First-principles data

According to r²SCAN, a neutral vacant O site (site 6 of 7) in orthorhombic Sr₃LaTaAl₃O₁₂ [#38] (40-atom cell, from the pure elements) has a formation enthalpy of 0.30 eV.
At the r2SCAN+rVV10 level, a neutral O interstitial in Mg2Pt6B [P4/mmm] (36-atom cell, from the pure elements) shows a formation enthalpy of -0.45 eV.
At the r²SCAN level, a neutral Rh-on-In antisite in MnRh2In [P4/mmm] (under -1% of biaxial strain in the (001) plane, 32-atom cell, from the pure elements) shows a formation enthalpy of 1.93 eV.
At the SevenNet-l3i5 (machine-learned potential) level, a neutral In-on-Fe antisite defect in cubic TaFe₄In [#216] (24-atom cell, from the pure elements) shows a formation enthalpy of 2.07 eV.
At the r²SCAN level, a neutral vacant Cu site (site 3 of 4) in orthorhombic Pt₂NiCu₅ [#47] (32-atom cell, from the pure elements) shows a formation enthalpy of 1.33 eV.
At the PET-OMat-S (machine-learned potential) level, a neutral vacant Hf site in rhombohedral Hf₂NiAl₃ [#166] (24-atom cell, from the pure elements) shows a formation enthalpy of 2.52 eV.
According to PET-OMat-S (machine-learned potential), a neutral vacant Co site in rhombohedral CoTeS₂ [#166] (28-atom cell, from the pure elements) has a formation enthalpy of 1.80 eV.
At the GGA-PBEsol level, a neutral Cr vacancy in TaWCr4 [F-43m] (24-atom cell, from the pure elements) shows a formation enthalpy of 2.27 eV.
At the r2SCAN+rVV10 level, a neutral vacant Sn site (next to 1 As, 2 S and 3 Te) in monoclinic Sn₄AsTe₂S [#10] (32-atom cell, from the pure elements) shows a formation enthalpy of 0.59 eV.
According to SevenNet-l3i5 (machine-learned potential), a neutral vacant Mo site (site 3 of 4) in monoclinic Zr₄Mo₄CN₇ [#6] (32-atom cell, from the pure elements) has a formation enthalpy of 0.88 eV.
According to optB86b-vdW, a neutral Ca-on-Sb antisite defect in rhombohedral Ca₂BiSbO₆ [#146] (40-atom cell, from the pure elements) (remark: doubtful: it includes the strain energy of another functional's geometry) has a formation enthalpy of 0.25 eV.
According to GGA-PBEsol, a neutral Li interstitial in In6As5Sb [P-1] (24-atom cell, from the pure elements) has a formation enthalpy of -0.68 eV.